Simulation summary

[PET-OMat-S (machine-learned potential)] Ga2 Ge1 Mg1 N4 [#121]: elastic constant C44 = 135.9 GPa, Poisson's ratio (Hill average) = 0.248, longitudinal speed of sound in a polycrystal = 7.414 km/s, transverse speed of sound in a polycrystal = 4.292 km/s, elastic Debye temperature = 621.2 K
[MACE-MPA-0 (machine-learned potential)] Cu1 Mo1 Ti1 [#129]: elastic constant C44 = 49.34 GPa, Poisson's ratio (Hill average) = 0.329, longitudinal speed of sound in a polycrystal = 5.790 km/s, transverse speed of sound in a polycrystal = 2.925 km/s, elastic Debye temperature = 397.5 K
[r2SCAN] Al1 Pd1 Rh1 Zn1 [#99], (1 1 0) surface, film 6.4 angstroms in thickness: mean distance to the nearest neighbour = 2.540 Å, distance between the film's outermost nuclei = 4.412 Å, shortest distance between two atoms = 2.457 Å
[r2SCAN+D3(BJ)] Sb1 Sc1 Se3 [#8]: lattice constant a = 6.807 Å, lattice constant b = 3.930 Å, lattice constant c = 9.747 Å, density = 5.286 g/cm³, mean distance to the nearest neighbour = 2.713 Å, mean distance from Sb to its 6 nearest neighbours = 2.893 Å